Calculated properties

| formula | symmetry | system | functional | result |
|---|---|---|---|---|
| C7H10N2O2 | P-1, No. 2 | at a pressure of 6 GPa | r²SCAN+D3(BJ) | change in cell volume -18.99 % |
| SrPd5Ge2 | Immm, No. 71 | at a pressure of 12 GPa | DFT-r2SCAN | electronic DOS in a window of about ±0.2 eV centered on the Fermi energy 0.357 states/eV per atom |